compound  space group  method  mean distance from the Pb site to its 2 nearest neighbours [Å]
PbSi4C3Ge2  Cm  DFT-r2SCAN  2.276